compound, symmetry, theory, remark, highest phonon wavenumber at q = 0 (without LO–TO splitting) [1/cm]
trigonal Ge₂SSeTe₂, P3m1, rVV10, without LO-TO splitting, 313